DFT results

When a (10-10)-oriented surface of Zr6ZnSb2 [No. 189] (6.6 Å slab) is calculated with r2SCAN, the work function is 3.7 eV.
We ran mBEEF on a (10-10)-oriented surface of YPd2Sn [No. 194] (11.8 Å slab) and found that its work function is 3.6 eV.
We ran r2SCAN on a (11-20)-oriented surface of CaCoNi2Ga4 [No. 166] (8.0 Å slab) and found that its work function is 4.2 eV.
When the (10-10) surface of HfZrSn [P-62m] (13.3 Å film) is calculated with r2SCAN+SOC, the work function is 3.9 eV.
We ran AM05 on a (10-10)-oriented surface of CrRhAs [No. 189] (22.1 Å slab) (remark: not the ground state) and found that its work function is 4.0 eV.
When a (100) slab of CaCuAl (ca. 14 Å thick, in the ordered crystal's own setting) is calculated with r2SCAN, the work function is 3.9 eV.
We ran PBEsol on a (1 1 0)-oriented surface of FeCo5Ga4 [No. 123] (6.0 Å slab) and found that its work function is 4.9 eV.
When a (0 0 1)-oriented surface of BaRh4Sn6 [No. 121] (14.4 Å slab) is calculated with r2SCAN, the work function is 4.2 eV.
We ran PBEsol on the (100) surface of WCo3 [I4/mmm] (3.6 Å film) and found that its work function is 4.7 eV.
When a (10-11)-oriented surface of Pd3Te4 [No. 166] (10.5 Å slab) is calculated with LDA, the work function is 4.9 eV.
We ran PBEsol on a (1 0 0)-oriented surface of SrLa7 [No. 71] (9.2 Å slab) and found that its work function is 2.8 eV.
We ran r2SCAN on the (001) surface of Ta2WMo8 [C2/m] (20.5 Å film) and found that its work function is 3.7 eV.
When a (11-20)-oriented surface of Ag3Cu [No. 166] (7.0 Å slab) is calculated with r2SCAN+D3(BJ)-ATM, the work function is 4.2 eV.
We ran HSE06 on a (100) film of VRh2 (about 10 Å thick, with Pt for the outermost Rh) (remark: doubtful: this k-mesh is coarse for a metal) and found that its work function is 4.7 eV.
We ran HSE06 on a (1 1 1)-oriented surface of Sc6Sn2N [No. 225] (5.1 Å slab) and found that its work function is 4.0 eV.
When the (110) surface of Mg2AuSn [P4/mmm] (11.5 Å film) is calculated with r2SCAN, the work function is 4.0 eV.